Calculated properties

According to DFT (r2SCAN), AgAlSeTe (space group Cc) has a Te–neighbour distance averaged over the 4 closest atoms of 2.707 angstrom.
At the PET-MAD-S 1.6 (machine-learned potential) level, Ti<sub>2</sub>MoRu<sub>9</sub> (space group No. 164) shows a volume per atom of 14.0 Å³ per atom.
At the DFT (PBEsol) level, LaMnBiO<sub>6</sub> (space group No. 149) (remark: not the ground state) shows a calculated band-gap energy of 0.74 eV.
According to DFT-LDA, CaMgTe<sub>2</sub> (space group No. 166) has an electron effective mass m* of 0.35 m₀.
According to r²SCAN+rVV10, Si2Te (space group Cmcm) has a maximum first-shell bond length around tellurium of 2.527 angstrom.
At the r²SCAN+rVV10 level, BN (space group No. 187) (at 4.5 GPa) shows a relative volume variation of -7.621 %.
According to DFT (r2SCAN), LuNbSe4 (space group C2/c) has a mean first-shell distance at the Se site of 2.539 angstrom.
According to DFT (PBEsol), Be<sub>4</sub>CdTe<sub>5</sub> (space group No. 119) has an electron effective mass m* of 0.38 m₀.